First-principles data

Calculations on Ni2TaGa (Fm-3m, #225) with the RPA on a reaction (on r2SCAN's orbitals, with some energies from r2SCAN) (remark: from its rivals) yield an energy released by reactive uptake of N2 in the random-phase approximation of 4.08 eV per molecule.